Calculated properties

| Crystal | Case | Theory | Remark | Result |
|---|---|---|---|---|
| a-SiO2 (4.1 OH/nm²) | etch step (*O)SiF3 + SF4(g) → *OSF3 + SiF4(g) (SF4 breaking the last Si-O back bond; once the site has reacted with 2 HF), surface Si with pre-reaction bonds to F of 1.56, 1.57 and 1.57 Å and to O of 1.60 Å, of which the 1.60 Å one breaks, lateral cell area 1.45 nm² | transition-state theory on HSE06-D3(BJ)//r²SCAN+rVV10 with a CCSD(T) cluster correction | r2SCAN+rVV10 missed its lab check on barriers; one patch of a glass that a learned potential made; one site of one small amorphous model; the products lie above the transition state; the surface is metastable, as it has a lower form | log base 10 of the number of barrier crossings per second per open site from the gas at 25 °C and 1 Torr -4.1; log base 10 of the number of barrier crossings per second per open site from the gas at 250 °C and 1 Torr -2.3; log base 10 of the number of barrier crossings per second per open site from the gas at 600 °C and 1 Torr -1.1; log10 of the forward rate constant (s⁻¹) at 25 °C, starting from the adsorbed reactant 0.8; log10 of the forward rate constant (s⁻¹) at 250 °C, starting from the adsorbed reactant 5.2; log10 of the forward rate constant (s⁻¹) at 600 °C, starting from the adsorbed reactant 7.6 |
| Si(100)-(2×1) slab fully Cl-capped at the dimers, one Cl per dimer atom | etch step (*Si)2SiCl2 + HCl(g) → (*Si)SiCl3 + *SiH (HCl breaking the Si-Si back bond; once the site has reacted with 1 Cl2), 1.18 nm² supercell | transition-state theory on RPBE//r²SCAN+rVV10 | r2SCAN+rVV10 missed its lab check on barriers; includes the strain of a crowded layer | log10 of the rate in s⁻¹ at which a free site reacts over the barrier with the gas at 1 Torr, 25 °C -31.9; log10 of the rate in s⁻¹ at which a free site reacts over the barrier with the gas at 1 Torr, 250 °C -17.1; log10 of the rate in s⁻¹ at which a free site reacts over the barrier with the gas at 1 Torr, 600 °C -9.2 |
| Si0.5Ge0.5(100)-2×1 capped with one H per dimer atom | etch step (*Si)2(*SiH)GeH + Cl2(g) → (*Si)2GeHCl + *SiHCl (Cl2 breaking the Ge-Si dimer bond), initial Ge site coordination: 1 H at 1.54 Å + 3 Si at 2.40/2.41/2.44 Å, A_cell = 1.22 nm² | transition-state theory on HSE06-D3(BJ)//r²SCAN+rVV10 | r2SCAN+rVV10 missed its lab check on barriers; a lower path may exist; one random arrangement of the alloy | log10 of the rate in s⁻¹ at which a free site reacts over the barrier with the gas at 1 Torr, 25 °C -1.9; log10 of the rate in s⁻¹ at which a free site reacts over the barrier with the gas at 1 Torr, 250 °C 0.2; log10 of the rate in s⁻¹ at which a free site reacts over the barrier with the gas at 1 Torr, 600 °C 1.5; base-10 logarithm of the forward rate constant in s⁻¹ at 25 °C, with the adsorbed state as the initial state 3.9; base-10 logarithm of the forward rate constant in s⁻¹ at 250 °C, with the adsorbed state as the initial state 7.6; base-10 logarithm of the forward rate constant in s⁻¹ at 600 °C, with the adsorbed state as the initial state 9.5 |
| 4H-SiC(0001) with bilayer steps and an adsorbed H layer | reaction SiCl2(g) + H* → SiHCl2* (insertion in a surface bond) at a surface C atom at a step's edge, 2.62 nm² supercell | transition-state theory on HSE06-D3(BJ)//r²SCAN+rVV10 | not checked against measurements | decadic logarithm of the rate per available site in 1/s, from the gas phase over the barrier, at 1 Torr and 1100 °C -3.7; decadic logarithm of the rate per available site in 1/s, from the gas phase over the barrier, at 1 Torr and 1350 °C -2.7; decadic logarithm of the rate per available site in 1/s, from the gas phase over the barrier, at 1 Torr and 1600 °C -1.9; base-10 logarithm of the rate constant (s⁻¹) at 1100 °C, with the adsorbed state as the initial state 4.5; base-10 logarithm of the rate constant (s⁻¹) at 1350 °C, with the adsorbed state as the initial state 5.7; base-10 logarithm of the rate constant (s⁻¹) at 1600 °C, with the adsorbed state as the initial state 6.6 |
| amorphous Si3N4 substrate covered with NH2 at 4.3 per nm² and NH at 4.3 per nm² | etch step (*N)3Si(NH2) + H2O(g) → (*N)3Si(OH) + NH3(g) (H2O replacing NH2), reaction site: Si, initial bonds to N: 1.72, 1.75, 1.77 and 1.77 Å, bond broken: 1.72 Å, cell area: 1.16 nm² | transition-state theory on RPBE//r²SCAN+rVV10 | r2SCAN+rVV10 missed its lab check on barriers; its edge-sharing tetrahedra may be unusually reactive; one patch of a glass that a learned potential made; one site of one small amorphous model; the surface is metastable, as it has a lower form | log base 10 of the number of barrier crossings per second per open site from the gas at 25 °C and 1 Torr -22.9; log base 10 of the number of barrier crossings per second per open site from the gas at 250 °C and 1 Torr -12.5; log base 10 of the number of barrier crossings per second per open site from the gas at 600 °C and 1 Torr -6.9; log10 of the forward rate constant (s⁻¹) at 25 °C, starting from the adsorbed reactant -15.7; log10 of the forward rate constant (s⁻¹) at 250 °C, starting from the adsorbed reactant -3.9 |
| clean Ge(001)-(2×1) surface | reaction AsH3(g) → AsH2* + H* (dissociative adsorption) at neighbouring atoms of two dimers in one row (bare Ge and bare Ge), 2.56 nm² supercell | transition-state theory on RPBE//r²SCAN+rVV10 | r2SCAN+rVV10 missed its lab check on barriers | decadic logarithm of the rate per available site in 1/s, from the gas phase over the barrier, at 1 Torr and 300 °C -0.5; decadic logarithm of the rate per available site in 1/s, from the gas phase over the barrier, at 1 Torr and 400 °C -0.1; decadic logarithm of the rate per available site in 1/s, from the gas phase over the barrier, at 1 Torr and 500 °C 0.2 |